With ωB97M-V//ωB97X-D3(BJ), we obtain for the gas-phase dissociative electron attachment e⁻ + TiCpBr → TiCp + Br⁻ (remark: not checked against measurements; a ground state's spin is unsure) a reaction threshold energy from thermochemistry at 0 K of 1.62 eV.
Calculations on the recoil ejection of SiF from the surface of H-passivated Si(111) (initially one H per top-layer Si) with HF added at a coverage of 0.9 nm⁻² (entire SiF fragment knocked perpendicularly away from the surface, initially held by 3 Si–Si bonds with its Si atom 1.63 Å lower than the highest atom, lateral cell area 1.15 nm², 0 K) with DFT-r2SCAN yield a mean length of its Si-Si bonds to the surface (before the kick) of 2.38 Å, a Si-F bond length within the group (before the kick) of 1.63 Å and a sum of Bader charges over the group's atoms prior to recoil of -0.11 e.
With DFT-HSE06, we obtain for a TiN/a-Ta2O5/TiN metal–insulator–metal (MIM) stack with (001) electrode faces (remark: one small model of the interface) a ΔN_Bader/A of the electrode (positive for electrons gained) of -1.51 per nm².
With r2SCAN+rVV10 with HSE06 band edges, we obtain for a chromium interstitial defect (Cr_i) in zinc-blende gallium antimonide (space group No. 216) (best-case growth conditions for incorporation, μ_Cr = -0.08 eV with the elemental standard state as zero) (remark: an unsure finite-size correction; a lower state may be missing; not checked against measurements) an E_form at the VBM (q = +1) of 1.25 eV and a defect formation energy at mid-gap of 1.69 eV.